DFT results

At the time-dependent LDA level, SrCo2ThO6 in P1 shows a position of the main maximum of −Im(1/ε) in TD-DFT of 31.5 eV.